clean monoclinic WO3(001), ordered monolayer of the alcohol C18H38O (R-OH → RO* + H*, R = octadecyl, H* on a surface anion) / rev-vdW-DF2 (remark: this kind of calculation missed its lab check; at one density or more, protons moved, so the layer isn't quite the equation's product) / surface coverage giving the lowest energy per molecule, out of 1.84 and 3.69 3.69 molecules/nm²
unmodified copper (111), ordered monolayer of the carboxylic acid C5H10O2 (R-COOH → RCOO* + ½ H2, R = butyl) / r2SCAN+rVV10 on rev-vdW-DF2 geometries (remark: this kind of calculation missed its lab check) / molecular areal density of lowest energy per molecule (candidates 3.64, 4.55 and 5.21) 3.64 molecules/nm²
bare (111) surface of Cu2O, ordered monolayer of the phosphonic acid C18H39O3P (R-PO(OH)2 → RPO3H* + H*, R = octadecyl, H* on a surface anion) / r2SCAN+rVV10 on rev-vdW-DF2 geometries (remark: this kind of calculation missed its lab check; a non-stoichiometric surface may be more stable; at one density or more, not every molecule is bonded to the surface; at one density or more, protons moved, so the layer isn't quite the equation's product; at one density or more, includes a rearrangement of the surface) / surface coverage giving the lowest energy per molecule, out of 3.23 and 4.84 3.23 molecules/nm²
unmodified tungsten (110), ordered monolayer of the phosphonic acid C4H11O3P (R-PO(OH)2 → RPO3H* + ½ H2, R = butyl) / optB88-vdW on rev-vdW-DF2 geometries (remark: this kind of calculation missed its lab check) / molecular areal density of lowest energy per molecule (candidates 3.54, 4.04 and 4.72) 4.72 molecules/nm²